Ba3MgFe2O9 [#164], neutral point defect V_{Ba} (site 2 of 2), periodic cell with 30 atoms / GAM (remark: doubtful) / net spin moment of the cell: 0.183 μB / largest spin moment on one atom: 2.389 μB
MgYPd2 [#123], point defect Sn_{Mg}, 1-in-8 replacement / PET-OMAD-S (machine-learned potential) / substitution energy: 0.10 eV
PbBrI [P-62m] / AM05 / hole mass (harmonic mean over directions): 0.707 m_e / shear modulus (Hill average): 7.01 GPa / Young's modulus (Hill average): 19.76 GPa / elastic constant C11: 42.68 GPa / elastic constant C12: 39.33 GPa / elastic constant C13: 29.68 GPa
Sn2STe [#26] / DFT (LDA) / volume: 26.9 Å³ per atom
BaSr15 [P4/mmm], neutral Sr vacancy (site 5 of 7), 32-atom cell / r2SCAN+D3(BJ)-ATM+SOC / density of states within about 0.4 eV of the Fermi level: 1.289 states/eV per atom
YCo4Ga8 [I4/mmm], neutral Ga vacancy (14-fold site), 26-atom cell, from the pure elements / DFT-PBEsol / formation energy: 1.23 eV
Pd2InGa [#123], (110)-oriented surface, 8.7 Å thick layer / DFT-r2SCAN / work function: 4.57 eV
Zr2CoGa [P21/m], (110) surface, 9.1 Å film / DFT-HSE06 / calculated band gap: 0.00 eV
Ta6W5Al [#71] / DFT-PBEsol / density of states within about 0.4 eV of the Fermi level: 0.664 states/eV per atom / shear modulus (Hill average): 97.39 GPa / Young's modulus (Hill average): 258.0 GPa / Poisson's ratio (Hill average): 0.324 / longitudinal speed of sound in a polycrystal: 4.693 km/s / transverse speed of sound in a polycrystal: 2.393 km/s
LaNbMnGe2 [#119], (100)-oriented surface, 8.1 Å thick layer / DFT-PBEsol / mean distance to the nearest neighbour: 2.634 Å / distance between the film's outermost nuclei: 6.337 Å / shortest distance between two atoms: 2.468 Å
Cs2WO2F4 [#12], (010)-oriented surface, 12.3 Å thick layer / DFT-HSE06 / ionization energy: 6.79 eV
MnCo5 [#123], (101)-oriented surface, 4.7 Å thick layer / DFT (LDA) / density of states within about 0.2 eV of the Fermi level: 1.295 states/eV per atom / spin polarisation near the Fermi level: -50.20 % / largest spin moment on one atom: 3.145 μB
Mg2Ag3In [Cmmm] / DFT-r2SCAN / lattice constant a: 4.641 Å / lattice constant b: 13.96 Å / lattice constant c: 6.865 Å
LaAgCu [C2/m], (110) surface, 7.7 Å film / r2SCAN+SOC (remark: doubtful: it includes the strain energy of another functional's geometry) / surface energy: 1.19 J/m²
Ti2Te [#139] / DFT-r2SCAN / density of states within about 0.2 eV of the Fermi level: 0.681 states/eV per atom / mean Fermi velocity: 4.105 10⁵ m/s
H-type La2Si2O7 [P-1], Lu substituting for La (site 1 of 4), 1 in 8 / DFT-HSE06 / lattice constant a: 6.793 Å / lattice constant b: 6.885 Å / lattice constant c: 12.50 Å / mean distance from the doped site to its 9 nearest neighbours: 2.619 Å / change in volume per atom: -0.866 %
InGa3As4 [#6], neutral point defect In_{i}, periodic cell with 32 atoms / DFT-HSE06 (remark: doubtful: a label or description may not fit the structure that was computed) / calculated widest gap near the Fermi level: 0.769 eV / calculated gap between filled and empty levels: 0.000 eV; vs experiment: In0.25Ga0.75As (alloy, F-43m): band gap 1.18 eV (film, strained on GaAs, optical measurement)
Ta3NbSe8 [#164] / DFT (LDA) / volume: 20.4 Å³ per atom
double perovskite Ca2OsInO6, neutral point defect V_{O} (next to 1 Ca, 1 In and 1 Os), periodic cell with 40 atoms / DFT-r2SCAN (remark: not the ground state) / mean outward shift of the defect site's first shell of neighbours: -0.207 Å / largest shift of a host atom: 0.639 Å
ScVFe4 [#216], neutral point defect Va_{Fe}, periodic cell with 24 atoms / DFT-r2SCAN (remark: doubtful) / mean outward shift of the defect site's first shell of neighbours: -0.042 Å / largest shift of a host atom: 0.046 Å
BaSrSi [Pnma], (100) surface, 4.2 Å film / DFT-PBEsol / electron affinity: 2.05 eV
BaSrNiF6 [P3m1] / WC / formation energy: -3.10 eV per atom
La2Zr3Zn2 [#160] / DFT-r2SCAN / formation energy: -0.10 eV per atom
BaCu2P2 [#139] / DFT-PBEsol / lowest optical phonon at the zone centre (negative if imaginary): 79.56 cm⁻¹
In6AlAs6Sb [Cm] / DFT-r2SCAN / calculated gap between filled and empty levels: 0.000 eV
Ba2SrAu6 [P6/mmm], (10-10) surface, 21.4 Å film / WC / work function: 3.01 eV
CuGa3Ge [#152] / PET-OMat-S (machine-learned potential) / volume: 17.6 Å³ per atom
CaMgPt2Al2 [#164], point defect In_{Al}, 1-in-12 replacement / MS2 / density of states within about 0.4 eV of the Fermi level: 0.366 states/eV per atom
TaVSi2As2 [#99] / HISS / density of states within about 0.4 eV of the Fermi level: 0.151 states/eV per atom
Hf4NbC5 [#87] / DFT-r2SCAN / lattice constant a: 7.278 Å / lattice constant c: 4.607 Å / density: 11.80 g/cm³ / mean distance to the nearest neighbour: 2.286 Å / shortest distance between two atoms: 2.274 Å
HfTiSi2O8 [#71], neutral point defect Si_{Ti}, periodic cell with 48 atoms / DFT-r2SCAN / mean outward shift of the defect site's first shell of neighbours: -0.117 Å / largest shift of a host atom: 0.119 Å
MnSn4Te5 [#79], neutral point defect V_{Te} (next to 2 Mn and 4 Sn), periodic cell with 30 atoms / PBEsol+DMFT (remark: not the ground state) / largest lasting moment of a d shell in the paramagnet: 4.790 μB / largest instantaneous moment of a d shell: 4.813 μB